{"compound": "W_4/hydroxylated α-Al2O3(0001) with 15.3 μ-OH per nm²", "system": "lowest-energy geometry found, no chemical reaction with the support", "method": "HSE06+D3(BJ)//r²SCAN+rVV10", "remark": "the same calculation in r2SCAN+rVV10 missed its lab check; may include a change of the surface itself; rests on an intact structure that is metastable against reacting with the surface", "binding energy per atom against isolated adatoms (positive if bound) [eV]": 2.85, "binding energy per atom against free atoms (positive if bound) [eV]": 3.95, "energy to split into adsorbed clusters of 2 and 2 atoms [eV]": 4.91}
{"compound": "the aqueous cleavage of the In-O bond of In(OH)2(H2O)-OIn(OH)2(H2O) (a cluster model of In2O3) by NH2OH (by its O)", "system": "3 further explicit waters, etchant at 1 mol/L, a path on which the metal first binds the new group", "method": "ωB97M-V/SMD//B3LYP-D4", "remark": "this method missed its lab check; the metal has fewer neighbors than in many solids, so may react far more easily than its film; the metal may hold too few waters; ωB97M-V's barriers on metals are below measured ones; forms with a further bridge, which can be much lower, were left out", "gas-phase electronic part of the Gibbs energy barrier at 25 °C [kJ/mol]": 93.7, "continuum solvation part of the Gibbs energy barrier at 25 °C [kJ/mol]": -39.7, "zero-point part of the Gibbs energy barrier at 25 °C [kJ/mol]": -4.2, "thermal enthalpy part of the Gibbs energy barrier at 25 °C [kJ/mol]": -0.6, "entropic (-TΔS) part of the Gibbs energy barrier at 25 °C [kJ/mol]": 0.3}
{"compound": "cubic ruthenium metal", "space_group": "Fm-3m", "system": "Ag on Ru's site at the intrinsic stacking fault on (111)", "method": "r²SCAN (VASP)", "remark": "this method missed its lab check; the reference site may not be converged", "change in the fault energy per 1% of sites (estimated for a dilute random solution) [mJ/m²]": 27.6}
{"compound": "cubic tantalum monocarbide", "space_group": "Fm-3m", "system": "randomly placed Ta vacancies, concentration 12% on the tantalum sublattice, 5.8 per 100 sites overall, frozen ions, orientationally averaged", "method": "r²SCAN + Kubo-Greenwood on PBEsol geometries", "remark": "not checked against measurements; some light atoms bonded to each other", "residual resistivity [μΩ cm]": 74.3, "residual resistivity per defect concentration [μΩ cm per % of sites]": 13}